First-principles data

At the r2SCAN meta-GGA level, the O interstitial at the (2 -3 5)/(-1 0 -1) asymmetric GB (104°) of NiSi (MnP structure) (number 49 of 156 candidate sites, most stable first, ranked by a machine-learned force field, solute areal density 0.79 nm⁻²) (remark: not checked against measurements; may depend on the cell's size) shows an E_seg (vs. most stable site in bulk NiSi, negative = bound) of -0.80 eV.